First-principles data

## aqueous [B(C2H4NO2)(OH)2], tetrahedral, singlet, ligand bound by 1 amine N and 1 carboxyl O; ligand, in any protonation state: glycinate
B3LYP-D4/C-PCM with 12 explicit outer waters results
mean B–O_carboxyl distance: 1.521 angstrom
⟨r(B–N_amine)⟩: 1.616 angstrom
average boron–hydroxide bond distance: 1.435 angstrom
number of H-bonds donated by the solute to the outer waters: 3
number of hydrogen bonds accepted from outer-sphere water molecules: 5